V_O near the a-SiO2/a-InGaZnO4 interface, model 2, 0.4 Å into the amorphous SiO2 from interface 1 by HISS (remark: one site in one model; a metastable level in HSE06; includes a wider rearrangement of the stack; an unsure charge correction; the same calculation in HSE06 missed its lab check) -> transition level above valence band of amorphous InGaZnO4 (+2/+1) 2.42 eV
silicon substituting for gallium near the interface of amorphous Al2O3 on amorphous InGaZnO4, 0.3 Å into the amorphous InGaZnO4 from interface 2, at a site bonded to 5 O by HISS (remark: one site in one model; a metastable level in HSE06; not converged with the cell's size; the same calculation in HSE06 missed its lab check) -> transition level above valence band of amorphous InGaZnO4 (+2/+1) 1.25 eV
oxygen interstitial near the heterointerface of an amorphous HfO2 film on amorphous InGaZnO4, 1.1 Å into the amorphous HfO2 from interface 2, bonded to 1 Hf + 1 O + 1 Zn at charge +2, bonded to 3 Hf at charge -2 by TASK (remark: one site in one model; one charge is only metastable; the glass itself may hold the carrier; its depth differs with its charge; the same calculation in HSE06 missed its lab check) -> transition level above valence band of amorphous InGaZnO4 (+2/0) 0.19 eV, transition level above valence band of amorphous InGaZnO4 (+1/0) -0.15 eV